ZnMg$_4$Ca$_2$(0001) surface (#166), thickness t = 22.2 Å by PBEsol+D3(BJ) → N(E) within ~0.2 eV of E$_F$ 0.604 states/eV per atom
Sc3CoIn3Ge2 (P-62m), (10-10) surface, 6.1 Å film by HSE06 → theoretical energy band gap 0.0 eV
cesium strontium trifluoride (#127), neutral $\mathrm{V_{F}}$ center (4-fold site), supercell size: 40 atoms, reference: pure elements by r2SCAN → defect formation energy 6.6 eV
RuNbGe (#187) by r2SCAN+D3(BJ)+SOC → heat of formation -0.4 eV per atom
ordered RuAl$_{0.5}$Ga$_{1.5}$ (#5) by PBEsol → heat of formation -0.5 eV per atom
distrontium copper trioxide (#71), $\mathrm{Ag_{Sr}}$ center, 1 of 10 replaced by rev-vdW-DF2 → N(E) within ~0.4 eV of E$_F$ 0.102 states/eV per atom
cobalt distannide, (100) film, thickness ~13 Å, Zr replacing the outermost Sn atoms by LDA → E$_{vac}$ − E$_F$ 3.2 eV
MgRbSb(100) surface (#129), thickness t = 17.0 Å by r2SCAN → E$_{surf}$ 0.4 J/m2